Calculated properties

PhSH adsorbed on amorphous SiO2 with 4.1 OH per nm², molecular adsorption, coverage 0.69 nm⁻² / r2SCAN+rVV10 (remark: one small patch, and a learned potential made the glass; the surface is metastable, as it has a lower form) / E_def,surf 0.06 eV / E_def(adsorbate) 0.01 eV / interaction energy between the distorted adsorbate and distorted surface -1.01 eV / Ec^nl contribution to E_ads -0.49 eV
SiH3(NEt2) adsorbed on Si(100)-(2×1), with one OH and one H on each dimer, and every OH on the same side of the row, molecular adsorption, coverage 0.85 nm⁻² / r2SCAN+rVV10 / E_def,surf 0.13 eV / E_def(adsorbate) 0.09 eV / interaction energy between the distorted adsorbate and distorted surface -0.88 eV / Ec^nl contribution to E_ads -0.34 eV
GaMe3 adsorbed on a free monolayer of WSe2, coverage 0.66 per nm², intact / r2SCAN+rVV10 / E_def,surf 0.00 eV / E_def(adsorbate) 0.04 eV / interaction energy between the distorted adsorbate and distorted surface -0.54 eV / Ec^nl contribution to E_ads -0.34 eV
HfCp2Cl2 adsorbed on bare TiN(100), molecular adsorption, coverage 0.86 nm⁻² / r2SCAN+rVV10 (remark: the program warned about an electronic state) / E_def,surf 0.15 eV / E_def(adsorbate) 0.15 eV / interaction energy between the distorted adsorbate and distorted surface -1.56 eV / Ec^nl contribution to E_ads -0.64 eV
SiH(NMe2)3 adsorbed on AlN(0001), with NH2 on three in four of the top Al atoms and NH3 on the rest, molecular adsorption, coverage 1.00 nm⁻² / r2SCAN+rVV10 (remark: the slab has an unscreened polarization field) / E_def,surf 0.01 eV / E_def(adsorbate) 0.03 eV / interaction energy between the distorted adsorbate and distorted surface -0.65 eV / Ec^nl contribution to E_ads -0.47 eV
SiF3 adsorbed on hydroxylated α-Al2O3(0001), with 15.3 bridging OH per nm², coverage 0.73 per nm², intact / r2SCAN+rVV10 / E_def,surf 0.43 eV / E_def(adsorbate) 0.31 eV / interaction energy between the distorted adsorbate and distorted surface -1.73 eV / Ec^nl contribution to E_ads -0.24 eV / change in vibrational zero-point energy (ZPE) due to adsorption 0.03 eV / highest normal-mode wavenumber of the adsorbate in the harmonic approximation 844 cm⁻¹
AlMe3 adsorbed on GaAs(100)-(2×2), ending in As-S pairs, molecular adsorption, coverage 0.78 nm⁻² / r2SCAN+rVV10 (remark: at best metastable, as a reacted form is lower in r2SCAN+rVV10) / E_def,surf 0.04 eV / E_def(adsorbate) 0.19 eV / interaction energy between the distorted adsorbate and distorted surface -1.19 eV / Ec^nl contribution to E_ads -0.37 eV
HCOOH/(2×1)-O/W(110) with half a monolayer of threefold-site O, molecular adsorption, coverage 0.88 nm⁻² / r2SCAN+rVV10 (remark: at best metastable, as a reacted form is lower in r2SCAN+rVV10) / E_def,surf 0.44 eV / E_def(adsorbate) 3.22 eV / interaction energy between the distorted adsorbate and distorted surface -4.97 eV / Ec^nl contribution to E_ads -0.38 eV / change in vibrational zero-point energy (ZPE) due to adsorption 0.04 eV / highest normal-mode wavenumber of the adsorbate in the harmonic approximation 3563 cm⁻¹
SiMe4 adsorbed on chlorinated monoclinic HfO2(-111), with 2.3 terminal Cl and 6.9 bridging Cl per nm², molecular adsorption, coverage 0.76 nm⁻² / r2SCAN+rVV10 / E_def,surf 0.00 eV / E_def(adsorbate) 0.00 eV / interaction energy between the distorted adsorbate and distorted surface -0.36 eV / Ec^nl contribution to E_ads -0.27 eV
CH3CH2SH(ads) on the clean (110) face of InP, molecular adsorption, coverage 0.68 nm⁻² / r2SCAN+rVV10 / E_def,surf 0.10 eV / E_def(adsorbate) 0.02 eV / interaction energy between the distorted adsorbate and distorted surface -1.18 eV / Ec^nl contribution to E_ads -0.25 eV
B2H6 on free-standing monolayer MoS2 with 1/16 of the top-layer S atoms removed, molecular adsorption, coverage 0.72 nm⁻² / r2SCAN+rVV10 / E_def,surf 0.00 eV / E_def(adsorbate) 0.00 eV / interaction energy between the distorted adsorbate and distorted surface -0.26 eV / Ec^nl contribution to E_ads -0.19 eV
SiH3 adsorbed on Ru(0001)-(2×2)-O with 0.25 ML O in hcp hollows, molecular adsorption, coverage 0.99 nm⁻² / r2SCAN+rVV10 (remark: at best metastable, as a reacted form is lower in r2SCAN+rVV10) / E_def,surf 0.22 eV / E_def(adsorbate) 0.47 eV / interaction energy between the distorted adsorbate and distorted surface -3.93 eV / Ec^nl contribution to E_ads -0.30 eV / change in vibrational zero-point energy (ZPE) due to adsorption 0.09 eV / highest normal-mode wavenumber of the adsorbate in the harmonic approximation 2190 cm⁻¹
SiMe2Cl2 adsorbed on hydroxylated anatase TiO2(001), with 4.7 terminal OH per nm², coverage 0.78 per nm², intact / r2SCAN+rVV10 (remark: the real surface's reconstruction is left out) / E_def,surf 2.25 eV / E_def(adsorbate) 2.82 eV / interaction energy between the distorted adsorbate and distorted surface -5.92 eV / Ec^nl contribution to E_ads -0.56 eV
MoO2Cl2 adsorbed on hydroxylated monoclinic ZrO2(-111), with 4.5 bridging OH per nm², coverage 0.75 per nm², intact / r2SCAN+rVV10 (remark: a bond of the surface opens) / E_def,surf 1.53 eV / E_def(adsorbate) 2.12 eV / interaction energy between the distorted adsorbate and distorted surface -6.32 eV / Ec^nl contribution to E_ads -0.50 eV / change in vibrational zero-point energy (ZPE) due to adsorption 0.03 eV / highest normal-mode wavenumber of the adsorbate in the harmonic approximation 954 cm⁻¹
Al(tBu)3 adsorbed on bare Cu(111), molecular adsorption, coverage 0.67 nm⁻² / r2SCAN+rVV10 / E_def,surf 0.01 eV / E_def(adsorbate) 0.22 eV / interaction energy between the distorted adsorbate and distorted surface -1.40 eV / Ec^nl contribution to E_ads -0.87 eV
InEt3 adsorbed on amorphous InGaZnO4 with 6.9 OH per nm², molecular adsorption, coverage 0.86 nm⁻² / r2SCAN+rVV10 (remark: one small patch, and a learned potential made the glass; the surface is metastable, as it has a lower form) / E_def,surf 0.12 eV / E_def(adsorbate) 0.12 eV / interaction energy between the distorted adsorbate and distorted surface -1.79 eV / Ec^nl contribution to E_ads -0.55 eV
AlHMe2 adsorbed on bare NiAl(110), molecular adsorption, coverage 1.08 nm⁻² / r2SCAN+rVV10 (remark: partly dissociated, with a bond stretched by over 18%) / E_def,surf 0.15 eV / E_def(adsorbate) 1.41 eV / interaction energy between the distorted adsorbate and distorted surface -3.62 eV / Ec^nl contribution to E_ads -0.33 eV
HF adsorbed on germanium (100)-(2×1) terminated with one H per dimer atom, molecular adsorption, coverage 0.78 nm⁻² / r2SCAN+rVV10 / E_def,surf 0.01 eV / E_def(adsorbate) 0.00 eV / interaction energy between the distorted adsorbate and distorted surface -0.25 eV / Ec^nl contribution to E_ads -0.08 eV / change in vibrational zero-point energy (ZPE) due to adsorption 0.04 eV / highest normal-mode wavenumber of the adsorbate in the harmonic approximation 3825 cm⁻¹
pyridine adsorbed on bare β-Si3N4(0001), coverage 0.67 per nm², intact / r2SCAN+rVV10 (remark: the surface is metastable, as it has a lower form) / E_def,surf 2.21 eV / E_def(adsorbate) 8.06 eV / interaction energy between the distorted adsorbate and distorted surface -15.17 eV / Ec^nl contribution to E_ads -0.55 eV
H2O on unpassivated, bare Co(0001), molecular adsorption, coverage 1.19 nm⁻² / r2SCAN+rVV10 / E_def,surf 0.07 eV / E_def(adsorbate) 0.01 eV / interaction energy between the distorted adsorbate and distorted surface -0.63 eV / Ec^nl contribution to E_ads -0.14 eV / change in vibrational zero-point energy (ZPE) due to adsorption 0.07 eV / highest normal-mode wavenumber of the adsorbate in the harmonic approximation 3785 cm⁻¹
MoOCl4 adsorbate on dimerized Si0.5Ge0.5(100), 2×1 reconstruction, every dimer atom carrying exactly one H, molecular adsorption, coverage 0.82 nm⁻² / r2SCAN+rVV10 (remark: the gap nearly closes, so it's sensitive to the cell and method; one random arrangement of the alloy) / E_def,surf 0.06 eV / E_def(adsorbate) 0.08 eV / interaction energy between the distorted adsorbate and distorted surface -1.02 eV / Ec^nl contribution to E_ads -0.42 eV / change in vibrational zero-point energy (ZPE) due to adsorption 0.00 eV / highest normal-mode wavenumber of the adsorbate in the harmonic approximation 1049 cm⁻¹
SiCl4/hydroxylated β-Ga2O3(010) with terminal and bridging OH coverages of 5.8 and 5.8 nm⁻² respectively, molecular adsorption, coverage 0.73 nm⁻² / r2SCAN+rVV10 (remark: at best metastable, as a reacted form is lower in r2SCAN+rVV10; a bond of the surface opens) / E_def,surf 3.82 eV / E_def(adsorbate) 5.42 eV / interaction energy between the distorted adsorbate and distorted surface -10.44 eV / Ec^nl contribution to E_ads -0.66 eV / change in vibrational zero-point energy (ZPE) due to adsorption 0.04 eV / highest normal-mode wavenumber of the adsorbate in the harmonic approximation 708 cm⁻¹
Si(nPr)Cl3 adsorbed on bare RuO2(110), molecular adsorption, coverage 0.85 nm⁻² / r2SCAN+rVV10 (remark: the slab's magnetism is unchecked; the slab's magnetism is probably much exaggerated; at best metastable, as a reacted form is lower in r2SCAN+rVV10) / E_def,surf 0.10 eV / E_def(adsorbate) 0.15 eV / interaction energy between the distorted adsorbate and distorted surface -1.80 eV / Ec^nl contribution to E_ads -0.72 eV
adsorbed SiH3Cl on the clean (001) surface of C54-TiSi2, molecular adsorption, coverage 0.64 nm⁻² / r2SCAN+rVV10 (remark: the thin slab distorts; the surface is metastable, as it has a lower form; at best metastable, as a reacted form is lower in r2SCAN+rVV10) / E_def,surf 0.35 eV / E_def(adsorbate) 2.11 eV / interaction energy between the distorted adsorbate and distorted surface -3.68 eV / Ec^nl contribution to E_ads -0.28 eV / change in vibrational zero-point energy (ZPE) due to adsorption -0.04 eV / highest normal-mode wavenumber of the adsorbate in the harmonic approximation 2146 cm⁻¹